Computed values

According to DFT (r2SCAN), Sn substituting for Cu at the (211) twin boundary in θ-CuAl$_2$ (substitutional at a Cu site 1.3 Å from the GB plane, one solute per 0.74 nm²) (remark: not checked against measurements; the solute has traded sites with a host atom; the solute relaxes over 1 Å off that site) has a segregation energy relative to a substitutional site in bulk CuAl$_2$ (negative = favorable segregation) of -0.78 eV.